DFT results

[r2SCAN+D4] BiSbSe3 in R3m, rhombohedral, 2D sheet, 1 monolayer (remark: doubtful: it includes the strain energy of another functional's geometry): E_form = -0.31 eV atom⁻¹
[r²SCAN] Ta4Nb3MoC6 in Pm, monoclinic: E_form = -0.63 eV atom⁻¹
[rev-vdW-DF2] SnGeSe2 in Pmc21, sheet, 1 layer: E_form = -0.21 eV atom⁻¹
[PBE+D4] ordered Hg0.5Cd0.5S0.5Te0.5 in R3m, rhombohedral (remark: doubtful: it includes the strain energy of another functional's geometry): E_form = -0.31 eV atom⁻¹